Computed values

Within HSE06+D3, Ag2SnTeS2 (Cmc21) is found to have a calculated band gap of 1.23 eV. BaCaTe4 (P4/nbm) was studied in evGW0, where its calculated band gap equals 1.36 eV. Within HSE06, InGeSe$_{3}$ (R$\bar{3}$, rhombohedral) is found to have a calculated band gap of 1.41 eV. Within GW (G₀W₀@HSE06), BeZnGe$_{2}$As$_{4}$ (I$\bar{4}$2m, tetragonal) (start: HSE06) is found to have a calculated band gap of 0.74 eV. Within HSE06, FeBe$_{16}$Sn$_{7}$Ge$_{8}$As$_{32}$ (P$\bar{4}$, tetragonal) is found to have a calculated band gap of 0.00 eV. Cd$_{4}$TeSe$_{2}$S (I$\bar{4}$2m, tetragonal) was studied in HSE06+D3, where its calculated band gap equals 1.63 eV. GaTi$_{4}$N$_{3}$ (P6$_{3}$/mmc, hexagonal) was studied in HSE06, where its calculated band gap equals 0.00 eV. Na$_{15}$TlPt$_{8}$H$_{16}$F$_{64}$ (C2, monoclinic) was studied in HSE06, where its calculated band gap equals 3.61 eV. Ba$_{3}$Sr$_{4}$O$_{7}$ (R$\bar{3}$m, rhombohedral) was studied in G0W0 with spin-orbit coupling, where its calculated band gap equals 4.70 eV. MgGa$_{2}$SnN$_{4}$ (I$\bar{4}$2m, tetragonal) was studied in r²SCAN+rVV10, where its calculated band gap equals 1.65 eV. CdIn$_{2}$GeN$_{4}$ (I$\bar{4}$2m, tetragonal) was studied in evGW0, where its calculated band gap equals 1.07 eV. Within r2SCAN, Rb$_{4}$OsO$_{4}$ (C2/m, monoclinic) is found to have a calculated band gap of 0.92 eV. ordered Hf$_{0.75}$Zr$_{0.25}$O$_{2}$ (I$\bar{4}$2m, tetragonal) was studied in HSE06, where its calculated band gap equals 6.16 eV. Within HSE06 with spin-orbit coupling, In4AsP3 (Amm2) is found to have a calculated band gap of 1.05 eV. Tl$_{2}$CN$_{2}$ (P$\bar{1}$, triclinic) was studied in HSE06, where its calculated band gap equals 2.11 eV. Within DD-r²SCANH with spin-orbit coupling, pyroxene CaZnGe$_{2}$O$_{6}$ is found to have a calculated band gap of 6.01 eV. Zr$_{2}$Ni$_{3}$Si (P6$_{3}$/mmc, hexagonal) was studied in PBEsol, where its calculated band gap equals 0.00 eV. TlCu$_{3}$Se$_{3}$ (R$\bar{3}$, rhombohedral) was studied in HSE06, where its calculated band gap equals 0.00 eV. CaLaAl (P6$_{3}$/mmc, hexagonal) was studied in r2SCAN, where its calculated band gap equals 0.00 eV. Ag$_{2}$HgSiTe$_{4}$ (I$\bar{4}$2m, tetragonal) was studied in HSE06+D3, where its calculated band gap equals 0.80 eV. Within DD-r²SCANH with spin-orbit coupling, ordered Mg$_{0.5}$Hg$_{0.5}$Te (I$\bar{4}$2d, tetragonal) is found to have a calculated band gap of 1.57 eV. Within HSE06, orthorhombic PrGaO$_{3}$ (remark: 4f levels left out) is found to have a calculated band gap of 5.49 eV. Within DD-r²SCANH, Ti(CO3)2 (P21/c) is found to have a calculated band gap of 4.66 eV. Within HSE06, MgCd$_{2}$Se$_{3}$ (Imm2, orthorhombic) is found to have a calculated band gap of 2.12 eV.